DFT results

Within DFT-r2SCAN, Ti6O in P-31m (-3.6% biaxial strain in the (11-20) plane, other dimensions held) (remark: doubtful) is found to have a strain-induced change in total energy of 44.49 meV atom⁻¹. Within PET-OMat-S (machine-learned potential), CrCu3 in Pmmn (+2% biaxial strain in the (001) plane) is found to have a strain-induced change in total energy of 6.616 meV atom⁻¹ and an average of the two in-plane principal stresses (tension taken as positive) of 4.179 GPa. Cl1 I5 K2 Na4 in C2/m (sheared by +2.4% between the [010] and [001] axes) was studied in DFT-r2SCAN (remark: doubtful: the cell may not be fully relaxed), where its strain-induced change in total energy equals 0.510 meV atom⁻¹. Cu3 P1 Se4 in Pmn2_1 (+1% uniaxial deformation along [100]) was studied in SevenNet-l3i5 (machine-learned potential), where its strain-induced change in total energy equals 0.279 meV atom⁻¹ and its stress along the uniaxial loading direction (positive for tension) equals 0.429 GPa. Cd2InSbO6 in R3 (+2.25% uniaxial strain along [0001]) was studied in MACE-MPA-0 (machine-learned potential), where its strain-induced change in total energy equals 2.583 meV atom⁻¹ and its stress along the uniaxial loading direction (positive for tension) equals 2.834 GPa. Sb2Te3 in P-3m1 (+1% uniaxial strain along [1-100]) was studied in rev-vdW-DF2, where its strain-induced change in total energy equals 0.503 meV atom⁻¹ and its stress along the uniaxial loading direction (positive for tension) equals 0.498 GPa. Cu1 Ni2 in P-3m1 (+1.5% (0001) biaxial strain, out-of-plane dimension fixed) was studied in PET-OMat-S (machine-learned potential), where its strain-induced change in total energy equals 6.548 meV atom⁻¹ and its average of the two in-plane principal stresses (tension taken as positive) equals 6.008 GPa. Within MACE-MPA-0+D3(BJ) (machine-learned potential), Ge5 Se12 Sn1 in C2 (-1% uniaxial deformation along [100]) is found to have a strain-induced change in total energy of 0.308 meV atom⁻¹ and a stress along the uniaxial loading direction (positive for tension) of -0.343 GPa. wurtzite ZnSe (-2.25% [1-100] uniaxial strain, lateral dimensions fixed) was studied in PET-MAD-S 1.6+D3(BJ) (machine-learned potential), where its strain-induced change in total energy equals 3.760 meV atom⁻¹ and its stress along the uniaxial loading direction (positive for tension) equals -2.423 GPa. Within PET-OMat-S (machine-learned potential), Rb2 S4 Se1 Te1 in P1 (+2.4% [001] uniaxial strain, lateral dimensions fixed) is found to have a strain-induced change in total energy of 1.045 meV atom⁻¹ and a stress along the uniaxial loading direction (positive for tension) of 0.404 GPa. Within rev-vdW-DF2, Mo2 S1 Se2 Te1 in P3m1 ((0001) in-plane biaxial strain of +3%) is found to have a strain-induced change in total energy of 22.47 meV atom⁻¹ and an average of the two in-plane principal stresses (tension taken as positive) of 5.583 GPa. Within rVV10, C3H12AlN in R3m (+2.4% biaxial strain in the (11-20) plane) is found to have a strain-induced change in total energy of 0.052 meV atom⁻¹ and an average of the two in-plane principal stresses (tension taken as positive) of 0.164 GPa. Within DFT-PBEsol, As2 Ga3 In2 Sb3 in R3m ((0001) in-plane biaxial strain of +1.6%) is found to have a strain-induced change in total energy of 4.626 meV atom⁻¹ and an average of the two in-plane principal stresses (tension taken as positive) of 1.644 GPa. Within PET-OMat-S (machine-learned potential), L21 ZrCo2Ga ((001) in-plane biaxial strain of -1%) is found to have a strain-induced change in total energy of 1.980 meV atom⁻¹ and an average of the two in-plane principal stresses (tension taken as positive) of -2.267 GPa. Within SevenNet-0 (machine-learned potential), Pb5Mg2Se2Te5 in R3m (+0.5% biaxial strain in the (0001) plane) is found to have a strain-induced change in total energy of 0.261 meV atom⁻¹ and an average of the two in-plane principal stresses (tension taken as positive) of 0.268 GPa. trirutile MgTa2O6 (-3% uniaxial deformation along [110]) was studied in PET-OMat-S (machine-learned potential), where its strain-induced change in total energy equals 11.78 meV atom⁻¹ and its stress along the uniaxial loading direction (positive for tension) equals -10.94 GPa.